Computed values

Crystal  Case  Method  Remark  gas-phase electronic energy component of the Gibbs free energy of activation at 25 °C [kJ mol⁻¹]  Implicit-solvent correction to the activation free energy at 25 °C [kJ mol⁻¹]  ZPE correction to the activation free energy at 25 °C [kJ mol⁻¹]  Thermal enthalpy contribution to ΔG‡ at 25 °C [kJ mol⁻¹]  −TΔS‡ at 25 °C [kJ mol⁻¹]
aqueous-phase reaction of HF, with H<sub>3</sub>O⁺, on Ge(OH)<sub>3</sub>-F that breaks its Ge-F bond  explicit solvation by 3 extra waters, 1 molar etchant in preassociated form, associative channel  ωB97M-V/SMD//B3LYP-D4  this method missed its lab check  39.8  2.1  -8.0  -1.7  3.6
the aqueous cleavage of the Si-O bond of Si(NH2)3-OSiH3 (a cluster model of silicon oxynitride) by HF with HCl  3 further explicit waters, etchant at 1 mol/L, its parts already together, associative path  ωB97M-V/SMD//B3LYP-D4  this method missed its lab check; probably overstates the barrier, as another protonated group would leave first  48.1  64.9  -15.0  -3.6  7.7
reaction SiH(SiH<sub>3</sub>)<sub>2</sub>-SiH<sub>3</sub> + H2O (Si-Si cleavage, aqueous, Si cluster model)  model with 2 extra explicit waters, reacting directly in pure water without forming an adduct  ωB97M-V/SMD//B3LYP-D4  this method missed its lab check  172.3  -65.4  1.8  -3.3  46.4